Within r2SCAN+rVV10, the ligand transfer F* + SiI4 → I* + SiFI3, which hands I to a top Zn atom (originally bonded to 4 F and 1 O) on fluorinated (10-10)-oriented wurtzite ZnO, fluorine areal density 11.9×10¹⁴ cm⁻² (1.34 nm² supercell) (remark: the surface is metastable, as it has a lower form) is found to have a transition-state Bader charge of the reacting F atom of -0.83 e, a transition-state Bader charge of the reacting Si atom of 1.97 e and a transition-state Bader charge of the reacting I atom of -0.38 e.
The reaction WF4* → WF3* + F* (further dissociation; following WF6 → WF5* + F* and then WF5* → WF4* + F*; the grafted W is bonded to four W of the surface) on clean (110) surface of W (1.13 nm² supercell) was studied in r2SCAN+rVV10, where its transition-state Bader charge of the reacting F atom equals -0.73 e.